First-principles data

Q: What does PBEsol+SOC give for the (110) surface of HoOH (F$\bar{4}$3m) (3.7 Å film)?
A: The highest spin moment of any atom is 3.705 μ_B and the largest orbital moment magnitude on any atom is 3.443 μ_B.

Task: estimate the HSE06 hybrid DFT result for the (001) surface of CuCo2As2O8 (P-1) (6.2 Å film).
Answer: highest spin moment of any atom 2.631 μ_B

Q: What does DFT-LDA give for K2CrOF5 (Cmcm)?
A: The highest spin moment of any atom is 1.120 μ_B.

Q: What does r2SCAN meta-GGA give for BaLu2NiO5 (Immm)?
A: The highest spin moment of any atom is 1.642 μ_B.